DFT results

Q: What does r²SCAN+rVV10 on rev-vdW-DF2 geometries give for an ordered monolayer of the phosphonic acid C4H11O3P (R-PO(OH)2 → RPO3H* + ½ H2, R = butyl) on adsorbate-free Cu(111) surface (remark: this kind of calculation missed its lab check)?
A: The surface density that minimises the energy per adsorbed molecule (3.64, 4.55 and 5.21 compared) is 4.55 molecules/nm².